## monoclinic HfO2 [P2_1/c, monoclinic], substitutional copper on the hafnium site (Cu_Hf), spin state with total moment 1 μB for defect charge -2 and 0 μB for defect charge -3
DD-r2SCAN results
remark: the host also self-traps holes; such values missed their lab check
PL band width W(0 K) for hole capture by the -3 state: 0.53 eV